PBEsol predicts that a (11-20)-oriented rhombohedral YScAl2N4 surface (space group R-3m) (6.2 Å slab) has a theoretical smallest direct gap of 1.515 eV.

PET-OMat-S (machine-learned potential) gives tetragonal In3Sb2P (space group I-4m2) a bulk modulus of 42 GPa.

PBE gives the As_{Si} defect in C54 TiSi2 (space group Fddd) (doped at 1 in 24, biaxially strained by +2.4% in the (001) plane) a substitution energy of -0.10 eV.

SevenNet-l3i5 (machine-learned potential) gives cubic Pt (space group Fm-3m) a bulk modulus of 248 GPa. Measurements on it find a bulk modulus of 279 GPa.

LDA predicts that a 2D slab of trigonal VAsBr (space group P3m1) (2L) (remark: doubtful) has a work function Φ of 4.10 eV.

HSE06@PBE gives a 2D slab of monoclinic In3Ga3Se4Te2 (space group Cm) (2L) a theoretical smallest direct gap of 1.735 eV.

HSE06 predicts that the (11-20) surface of Sn2GeSi (space group R3m) (4.3 Å film, hydrogen-capped) has an ionization potential of 5.32 eV.

PET-OMAD-S (machine-learned potential) gives rhombohedral Y2ScAlN4 (space group R3m) a lowest optical-branch frequency at the BZ center (negative for an imaginary mode) of 115.3 cm-1.

PBE predicts that the Hg_{Al} defect in rhombohedral GaAlNAs (space group R3m) (1 out of 7) (remark: doubtful: it includes the strain energy of another functional's geometry) has a substitution energy of 0.87 eV.

vdW-DF-cx predicts that the neutral V_{Zn} defect in tetragonal MgZn2O3 (space group I-4m2) (calculated in a cell of 30 atoms) has a M_tot per cell of 2 μ_B and a maximum atom-resolved spin moment of 0.317 μ_B.

PBE predicts that rhombohedral BaHfCCl (space group R3m) has a volume of 20.9 Å^3/atom.

PBEsol gives Ge substituting for As in a sheet of TaAsBr (14.3% Ge) a N(E) within ~0.4 eV of EF of 0.526 states/eV per atom.

PBE gives a (110)-oriented monoclinic In3Sn2 surface (space group C2/m) (4.6 Å slab) (remark: doubtful) a N(E) within ~0.2 eV of EF of 0.487 states/eV per atom.

PET-OMat-S (machine-learned potential) predicts that a (110)-oriented cubic PbGe surface (space group F-43m) (6.8 Å slab) has a surface energy of 0.44 J/m2.

PBE predicts that the (001) surface of rock-salt LuBi (space group Fm-3m) (9.3 Å film) (remark: doubtful) has a N(E) within ~0.2 eV of EF of 0.122 states/eV per atom.

PBEsol gives a (100)-oriented monoclinic CoCu surface (space group C2/m) (16.2 Å slab) a surface energy of 1.98 J/m2.

PBE predicts that a (100)-oriented tetragonal Al2Cd surface (space group I4/mmm) (9.1 Å slab) has a N(E) within ~0.2 eV of EF of 0.379 states/eV per atom.

PBEsol predicts that monoclinic TiNbAl6 (space group C2/m) has a N(E) within ~0.4 eV of EF of 0.318 states/eV per atom.

PBEsol predicts that a (110)-oriented β-SbO2 surface (7.9 Å slab) has a work function Φ of 6.35 eV.

PBE gives the neutral F_{i} defect in orthorhombic Sn2GeSi3N8 (space group Imm2) (calculated in a cell of 28 atoms) a largest host-atom relaxation distance of 0.155 angstrom.

SevenNet-0 (machine-learned potential) gives the Ge_{Bi} defect in rhombohedral Li6SbBi (space group R-3m) (-0.5% (0001) biaxial strain ({111} of the parent cubic lattice), 1 out of 4 replaced) a substitution energy of 0.79 eV.

r2SCAN+D3(BJ) predicts that the Sc_{Y} defect in monoclinic YCI (space group C2/m) (x_Sc = 12.5%) has a unit-cell parameter a of 7.227 angstrom, a lattice parameter b of 3.866 angstrom, a lattice parameter c of 10.43 angstrom, a doped-site bond distance d_avg, averaged over the 5 nearest neighbours of 2.502 angstrom and a per-atom volume change ΔV/V0 of -1.248 %.

PBEsol gives a 2D slab of TiS2 a work function Φ of 5.76 eV.

HSE06 gives monoclinic TaNbO5 (space group P2/m) a theoretical E_gap of 4.08 eV.

rSCAN gives rhombohedral HfTiBN (space group R3m) a N(E) within ~0.4 eV of EF of 0.225 states/eV per atom.

PBE gives the neutral Al_{i} defect in trigonal ordered Sc0.5Al0.5N (space group P3m1) (calculated in a cell of 48 atoms) a largest host-atom relaxation distance of 1.089 angstrom.

PBE predicts that the (10-10) surface of HfN (space group P63/mmc) (8.1 Å film) has a N(E) within ~0.2 eV of EF of 0.325 states/eV per atom.

LAK predicts that a sheet of BiSbSeTe2 (space group R3m) (1 layer) has an orientationally averaged effective hole mass (harmonic average) of 0.296 m0.

PET-OMAD-S (machine-learned potential) gives orthorhombic ordered TaAs0.5P0.5 (space group Amm2) an enthalpy of formation of -0.69 eV per atom.

PBEsol predicts that a (11-20)-oriented hexagonal Ba2AgAuBi2 surface (space group P-6m2) (7.5 Å slab) (remark: doubtful: it includes the strain energy of another functional's geometry) has a surface energy of 0.77 J/m2.

PBE0 gives BiSb3STe5 (space group Cm) a theoretical E_gap of 0.79 eV.

HSE06 gives a 2D slab of 1T-HfS2 (2L) a theoretical E_gap of 1.94 eV. Measurements on bulk HfS2 (P-3m1) find a band gap of 1.9 eV.